Within DFT-PBEsol, CsLaO2 in R3m, #160 is found to have a long-wavelength refractive index (mean over directions) of 2.058 and a birefringence (extraordinary less ordinary index) of -0.061. CsMg4P3 in P4/mmm, #123 was studied in DFT-PBEsol, where its long-wavelength refractive index (mean over directions) equals 2.605. Within DFT-PBEsol, Al2SSe2 in Imm2, #44 is found to have a long-wavelength refractive index (mean over directions) of 2.408. Within DFT-PBEsol, SnGe2SiO8 in C2/m, #12 is found to have a long-wavelength refractive index (mean over directions) of 2.056.